## HfZr3Ti2N6 [Cm], (001)-plane biaxial strain: +1%
RPBE results
near-Fermi-level density of states (DOS, window half-width ≈ 0.4 eV): 0.381 states/eV per atom

## Ag2PbPBr [Cmmm]
PET-OMAD-S (machine-learned potential) results
lowest ω_opt(Γ) (< 0 if imaginary): -163.4 cm-1